First-principles data

HSE predicts that PdV2 (P4/nmm, tetragonal) has a D(E) averaged from about 0.2 eV below to about 0.2 eV above E_F of 0.634 states/eV per atom.

HSE gives the (010) facet of Sn4Au2Pd (C2/m, monoclinic) (film 6.3 angstroms in thickness) a D(E) averaged from about 0.2 eV below to about 0.2 eV above E_F of 0.339 states/eV per atom.

r²SCAN+D3(BJ) predicts that the (10-10) facet of Zn3CuSc3Si2 (P-62m, hexagonal) (film 22.1 angstroms in thickness) has a D(E) averaged from about 0.2 eV below to about 0.2 eV above E_F of 0.349 states/eV per atom.

v2-sregTM gives Ag4Zr (I4/m, tetragonal) a D(E) averaged from about 0.2 eV below to about 0.2 eV above E_F of 0.428 states/eV per atom.

r²SCAN gives IrNiSi (P4/nmm) a D(E) averaged from about 0.2 eV below to about 0.2 eV above E_F of 0.769 states/eV per atom.

r²SCAN predicts that the (110) facet of ZnIr2V (P4/mmm, tetragonal) (film 9.9 angstroms in thickness) has a D(E) averaged from about 0.2 eV below to about 0.2 eV above E_F of 0.635 states/eV per atom.

PBEsol+SOC gives the (100) facet of Ni2PdCo (I-4m2, tetragonal) (film 3.6 angstroms in thickness) a D(E) averaged from about 0.2 eV below to about 0.2 eV above E_F of 1.583 states/eV per atom, a maximum atom-resolved spin moment of 1.964 μ_B and a maximum absolute local orbital moment of 0.090 μ_B.

HSE predicts that the (001) facet of Sn6InNi4 (I-42m, tetragonal) (film 9.4 angstroms in thickness) has a D(E) averaged from about 0.2 eV below to about 0.2 eV above E_F of 0.453 states/eV per atom.

GGA-PBEsol gives Co2NbMg (Fm-3m, cubic) a D(E) averaged from about 0.2 eV below to about 0.2 eV above E_F of 0.610 states/eV per atom, an average band velocity magnitude at E_F of 2.901 10⁵ m/s, an electron spin polarization in an energy window around E_F of 63.16 %, a modulus of rigidity (Hill average) of 76.65 GPa, an isotropic Young's modulus in the Voigt–Reuss–Hill (VRH) scheme of 200.3 GPa and a stiffness matrix element C11 of 252.9 GPa.

HISS predicts that a (110) film of RuPdGa2 (about 9 Å thick, with Al for the outermost Ga) has a D(E) averaged from about 0.2 eV below to about 0.2 eV above E_F of 0.253 states/eV per atom.

LDA predicts that the (10-10) facet of ZnSc6Te2 (P-62m, hexagonal) (film 6.7 angstroms in thickness) has a D(E) averaged from about 0.2 eV below to about 0.2 eV above E_F of 1.417 states/eV per atom.

r²SCAN+SOC predicts that the (100) facet of Pd7Mo (I4/mmm, tetragonal) (film 7.8 angstroms in thickness) has a D(E) averaged from about 0.2 eV below to about 0.2 eV above E_F of 0.863 states/eV per atom.

LDA predicts that MnBaPF (P4/nmm, tetragonal) has a D(E) averaged from about 0.2 eV below to about 0.2 eV above E_F of 0.693 states/eV per atom, an electron spin polarization in an energy window around E_F of 6.91 % and a maximum atom-resolved spin moment of 3.590 μ_B.

r²SCAN+SOC predicts that the (110) facet of tetratantalum hafnium pentacarbide (HfTa4C5) (I4/m, tetragonal) (film 10.0 angstroms in thickness) has a D(E) averaged from about 0.2 eV below to about 0.2 eV above E_F of 0.340 states/eV per atom.

BEEF-vdW gives Sn2VS4Se2 (C2/m, monoclinic) a D(E) averaged from about 0.2 eV below to about 0.2 eV above E_F of 0.415 states/eV per atom, an electron spin polarization in an energy window around E_F of 87.52 % and a maximum atom-resolved spin moment of 1.111 μ_B.

GGA-PBEsol gives trinickel disulphide (Ni3S2) (R32, rhombohedral) a D(E) averaged from about 0.2 eV below to about 0.2 eV above E_F of 0.385 states/eV per atom.

HSE predicts that the (101) surface of Nb4WGe3 (I4/mcm) (11.4 Å film) has a D(E) averaged from about 0.2 eV below to about 0.2 eV above E_F of 0.351 states/eV per atom.

r²SCAN+rVV10 predicts that the (100) facet of Zr2Ge (I4/mmm, tetragonal) (film 3.9 angstroms in thickness) has a D(E) averaged from about 0.2 eV below to about 0.2 eV above E_F of 1.281 states/eV per atom.

LDA predicts that the (010) facet of Al5NiRh6 (Cmmm, orthorhombic) (film 18.8 angstroms in thickness) has a D(E) averaged from about 0.2 eV below to about 0.2 eV above E_F of 0.718 states/eV per atom, an electron spin polarization in an energy window around E_F of -28.28 % and a maximum atom-resolved spin moment of 0.486 μ_B.

N12 predicts that CoCrP2 (P21/m) has a D(E) averaged from about 0.2 eV below to about 0.2 eV above E_F of 0.664 states/eV per atom.

HSE gives PbRhCe (P-62m, hexagonal) a D(E) averaged from about 0.2 eV below to about 0.2 eV above E_F of 0.618 states/eV per atom, an electron spin polarization in an energy window around E_F of -3.66 % and a maximum atom-resolved spin moment of 0.985 μ_B.

GGA-PBEsol gives a (100)-oriented slab of Al2Cu4Ag (film thickness ~8 Å, plane indexed on the ordered lattice, Ir replacing the outermost Ag atoms) a D(E) averaged from about 0.2 eV below to about 0.2 eV above E_F of 0.403 states/eV per atom.

vdW-DF2 predicts that a (001)-oriented slab of InZn2La (film thickness ~8 Å, plane indexed on the ordered lattice, Al replacing the outermost In atoms) has a D(E) averaged from about 0.2 eV below to about 0.2 eV above E_F of 0.674 states/eV per atom.

r²SCAN predicts that the (10-10) facet of AuPd2Ba (R-3m, rhombohedral) (film 6.7 angstroms in thickness) has a D(E) averaged from about 0.2 eV below to about 0.2 eV above E_F of 0.382 states/eV per atom.

LDA predicts that TaNiSi (R-3m) has a D(E) averaged from about 0.2 eV below to about 0.2 eV above E_F of 0.560 states/eV per atom.

r²SCAN predicts that a (10-10)-oriented slab of nickel monogermanide (NiGe) (thickness ~10 Å, Ru replacing the outermost Ni atoms) has a D(E) averaged from about 0.2 eV below to about 0.2 eV above E_F of 0.650 states/eV per atom.

BEEF-vdW gives the (010) surface of Ca2AgGaN (P21/m) (5.4 Å film) a D(E) averaged from about 0.2 eV below to about 0.2 eV above E_F of 0.438 states/eV per atom.

r²SCAN gives the (110) surface of AuAg8 (I4/mmm) (12.2 Å film) a D(E) averaged from about 0.2 eV below to about 0.2 eV above E_F of 0.285 states/eV per atom.

r²SCAN+SOC gives the (0001) surface of Ag6Al (R-3) (7.0 Å film) (remark: doubtful) a D(E) averaged from about 0.2 eV below to about 0.2 eV above E_F of 0.335 states/eV per atom.

HSE gives the (110) facet of Zn5CuAg4 (P4/mmm, tetragonal) (film 6.3 angstroms in thickness) a D(E) averaged from about 0.2 eV below to about 0.2 eV above E_F of 0.266 states/eV per atom.

HSE predicts that a (101)-oriented slab of NiPtTa4 (thickness ~8 Å, Cu replacing the outermost Ni atoms) has a D(E) averaged from about 0.2 eV below to about 0.2 eV above E_F of 0.687 states/eV per atom.

vdW-DF-C09 gives Zn2CuIrBa4 (P-6m2, hexagonal) a D(E) averaged from about 0.2 eV below to about 0.2 eV above E_F of 0.571 states/eV per atom.